According to DFT (r2SCAN), a (110) slab of monoclinic LiBeF<sub>3</sub> (space group C2/c) has a surface energy per unit area of 0.4 J m⁻².

According to DFT (r2SCAN), a (0001) slab of trigonal Na<sub>11</sub>Ca<sub>2</sub>Sc<sub>2</sub>As<sub>3</sub> (space group P-3m1) has a surface energy per unit area of 0.2 J m⁻².

At the DFT (r2SCAN) level, a (100) slab of orthorhombic ZrSn<sub>2</sub>O<sub>6</sub> (space group Cmmm) shows a surface energy per unit area of 1.3 J m⁻².

At the r2SCAN+rVV10 level, a (011) slab of α-Ba<sub>2</sub>ZrF<sub>8</sub> shows a surface energy per unit area of 0.6 J m⁻².